DFT results

Formula	Case	Method	Remark	Result
clean Cu(111)	reaction Hf(NMe2)4 → C8H23HfN4* + H* (by C-H scission; Hf(NMe2)4 = tetrakis(dimethylamido)hafnium) at a full inhibitor layer of pyrrole (bound by pyrrole → C4H4N* + ½ H2; 4.0 per nm²), 1.48 nm² cell, gas at 10 Pa	transition-state theory on optB88-vdW//r2SCAN+rVV10	not checked against measurements; the inhibitors move aside, over an unknown barrier; with estimated vibrations	Arrhenius activation energy of the reaction from the adsorbed state (250 °C) 0.86 eV; log10 of the rate constant of the reaction from the adsorbed state in s⁻¹ (250 °C) 1.7; log10 of the reverse rate constant in s⁻¹ (250 °C) 9.2; log10 of the reaction probability per collision (250 °C) -8.3
gas-phase ion-pair formation e⁻ + RuCpEt(CO) → RuEt(CO)⁺ (rearranged) + Cp⁻ + e⁻	-	r2SCAN-D4//ωB97X-D3(BJ)	not checked against measurements; a ground state's spin is unsure	thermochemical threshold energy at 0 K 9.23 eV